We ran r2SCAN-L on Ni2Ge (space group P-62m) and found that its density of states within about 0.2 eV of the Fermi level is 0.329 states/eV per atom.
When Mg3O4Zn (space group P-6m2, No. 187) (+1.5% equibiaxial strain in (0001)) is calculated with LDA, the calculated smallest direct gap is 2.889 eV.
When La2RuSe (space group R-3m, No. 166) is calculated with HSE06, the calculated band gap is 0.0 eV.
We ran r²SCAN on BaRuTe (space group P-6m2, No. 187) and found that its density of states within about 0.2 eV of the Fermi level is 1.131 states/eV per atom, its Drude plasma energy (mean over directions) is 4.431 eV, its Drude plasma energy (in the basal plane) is 5.394 eV, its Drude plasma energy (along c) is 0.844 eV, its resistivity times mean free path, ρλ (mean over directions) is 12.09 10⁻¹⁶ Ω m² and its resistivity times mean free path, ρλ (in the basal plane) is 8.180 10⁻¹⁶ Ω m².
When O2RbSc (space group P63/mmc, No. 194) (external pressure of 6 GPa) is calculated with PET-OMAD-S (machine-learned potential) (remark: without LO-TO splitting), the top optical phonon is 621 cm⁻¹.
We ran r2SCAN+D3(BJ)-ATM on LaZrBiO6 (space group P312) and found that its mean electron mass is 0.63 electron masses.
When HfLaNaO4 (space group P4/nmm, No. 129) is calculated with r²SCAN, the energy of formation is -3.3 eV per atom.
When La4S3Sb2 (space group P-3m1, No. 164) is calculated with HSE06+D3(BJ), the mean electron mass is 0.52 electron masses.
We ran r²SCAN on LaO8Ta2Y (space group P2, No. 3) (+2.4% equibiaxial strain in (001)) and found that its energy relative to the unstrained cell is 10.32 meV/atom and its mean in-plane stress, positive in tension is 5.010 GPa.
We ran r²SCAN on In5Sb3As2 (space group C2) and found that its energy of formation is -0.3 eV per atom.
When OsGa (space group Pm-3m) (on the lattice of FeGa) is calculated with HISS (remark: without LO-TO splitting), the top optical phonon is 188 cm⁻¹.
We ran MACE-MPA-0 (machine-learned potential) on Ba4Cd2BiAs3 (space group Cm) and found that its bulk modulus is 29 GPa.